hexagonal La2O3, hydrogen–zirconium complex (H(i)–Zr(La)), charge +1, spin 1/2, about C1 symmetry, nucleus: O with 1 H at 1.02 Å and 5 La at 2.47 to 2.94 Å, 1.02 Å from the atom with the most spin by HSE06 hybrid DFT (remark: this charge is never the stable one) → integrated p spin density inside the atomic PAW sphere 0.079 electrons